Ba4TiN4 (P-1)
functional: r2SCAN
hydrostatic bulk modulus: 52.4 GPa

Zr6PtIn (Pm-3, no. 200)
functional: r2SCAN
hydrostatic bulk modulus: 117 GPa

MgThN2 (Pnma)
functional: r2SCAN
hydrostatic bulk modulus: 156 GPa

Sr4CaRu3O12 (Im-3m, no. 229)
functional: r2SCAN
hydrostatic bulk modulus: 145 GPa

Sr4ZnGa (P4/mmm, no. 123)
functional: r2SCAN+rVV10
hydrostatic bulk modulus: 21.0 GPa

LaTi4Se8 (R-3m, no. 166)
functional: r2SCAN
hydrostatic bulk modulus: 46.6 GPa

La13Ga2 (P-1)
functional: r2SCAN
hydrostatic bulk modulus: 23.1 GPa

Cs2Lu7CCl18 (R-3, no. 148)
functional: r2SCAN+rVV10
hydrostatic bulk modulus: 25.5 GPa